PbSCl (C2/m, monoclinic)
functional: r²SCAN+rVV10
distance to the convex hull: 36 meV per atom
cohesive energy E$_c$: 3.42 eV per atom
density: 5.49 g/cm3
formation energy per atom including spin-orbit coupling: -0.831 eV per atom

Au$_2$ZnAl$_6$ (Immm, orthorhombic)
functional: DFT-r2SCAN
minimum zinc–aluminum bond distance d$_{min}$: 2.57 Å
minimum gold–aluminum bond distance d$_{min}$: 2.59 Å